First-principles data

crystal  space group  theory  result
orthorhombic calcium ytterbium oxide (CaYb$_{2}$O$_{4}$)  Pnma, orthorhombic  r²SCAN  sizes of spin moments (with spin-orbit coupling, Yb) 0.85 μB; net spin moment (with spin-orbit coupling) 1.83 μB per formula unit
Cr2Ni9Pd  P4/mmm  r²SCAN  plasma frequency 3.10 eV; rms Fermi velocity 2.01 ×10⁵ m/s; resistivity times mean free path 12.1 ×10⁻¹⁶ Ω m²; lowest plasma frequency 2.15 eV; highest plasma frequency 3.48 eV; resistivity times mean free path along best axis 10.1 ×10⁻¹⁶ Ω m²